{"compound": "WIrTiAl", "space_group": "F-43m", "method": "OFR2", "N(E) within ~0.2 eV of EF [states/eV per atom]": 0.933, "average band velocity magnitude at EF [10⁵ m/s]": 3.242, "degree of spin polarisation around EF [%]": -17.55, "largest atomic spin magnetic moment [Bohr magnetons]": 0.789}
{"compound": "Mg3Al", "space_group": "Fm-3m", "method": "TM", "N(E) within ~0.2 eV of EF [states/eV per atom]": 0.386, "average band velocity magnitude at EF [10⁵ m/s]": 11.14}
{"compound": "Sr2Ir2GaGe", "space_group": "P4mm", "method": "PBEsol+SOC", "N(E) within ~0.2 eV of EF [states/eV per atom]": 0.517}
{"compound": "TaZn2Si", "space_group": "P4/mmm", "method": "HSE06", "N(E) within ~0.2 eV of EF [states/eV per atom]": 0.425, "average band velocity magnitude at EF [10⁵ m/s]": 6.725, "arithmetic mean of the Voigt and Reuss shear moduli [GPa]": 60.93, "Young's modulus E in the Hill approximation [GPa]": 159.9, "second-order elastic constant C11 [GPa]": 229.2, "second-order elastic constant C12 [GPa]": 97.11}